DFT results

Compound, Symmetry, Case, Method, Remark, Result
intermediate of the gas-phase ligand exchange Co(acac)2 + SiCl4 → Co(acac)Cl + SiCl3OC(CH3)(CHC(CH3)(O)), -, "quartet, with both the old and the new bonds; acac: acetylacetonate", PBE0-D3(BJ)//ωB97X-D3(BJ), not checked against measurements, relative enthalpy ΔH at 298 K (isolated reactants taken as zero) 10.1 kJ/mol
Ga7AlAs8, F-43m, "Rh on Al's site, an ordered alloy", r2SCAN with HSE06 band edges, "spin-orbit coupling matters here, and is left out; less sure for a partly filled d or f shell; a lower state may be missing", (0/+) CTL above the VBM 0.59 eV; (0/+) CTL below the CBM 0.90 eV; (-/0) CTL above the VBM 0.88 eV; (-/0) CTL below the CBM 0.61 eV
tungsten, #223, "diffusion of interstitial C, at the top of the highest barrier on the 3D diffusion pathway, 5 W neighboring C", r2SCAN, -, lower C vibrational frequency ħω normal to the jump path in a rigid host lattice 61 meV; higher vibrational energy ħω of C perpendicular to the migration path (host atoms fixed) 111 meV
MoO2Cl2 adsorbed on Mo(321) precovered with 7.2 Cl per nm², -, 1.11 nm² cell, rev-vdW-DF2, "this method missed its lab check on clean surfaces; the layer rearranges into a higher form than its reference, and a lower one may exist; an adsorbed state may be short-lived; it may split as it lands", change in adsorption energy relative to the clean surface (positive = weaker binding) 2.76 eV
SiCl4 adsorbed on Si-terminated PtSi(011) (axes b < a < c) precovered with 3.8 CH2CHCH2 per nm², -, slab cell with a surface area of 1.58 nm², r2SCAN+rVV10//rev-vdW-DF2, the same calculation in rev-vdW-DF2 missed its lab check on clean surfaces, adsorption energy E_ads (negative = bound) -0.53 eV; change in adsorption energy relative to the clean surface (positive = weaker binding) -0.09 eV
interstitial Co in amorphous GeS2, -, "q = 0, mean over supercells", DD-PBE0 on r2SCAN geometries, not checked against measurements; a learned potential made the glass; charge or spin leaves the guest in some cells; an electronic state is unsure; the guest binds to a flaw of the glass in some cells, "effective migration barrier over 10 Å, measured from the lowest site 1.66 eV"
single Ru atom adsorbed on Au(111) at a biaxial strain of −1.5%, -, -, RPBE, not checked against measurements, activation energy for adatom hopping along the easiest direction 0.057 eV
the gas-phase ion-pair formation e⁻ + IrCp(vtms)(CO) → IrCp(CO)⁻ + SiMe3(vinyl)⁺ + e⁻, -, vtms: vinyltrimethylsilane, ωB97M-V//ωB97X-D3(BJ), not checked against measurements, thermochemical threshold at 0 K 10.26 eV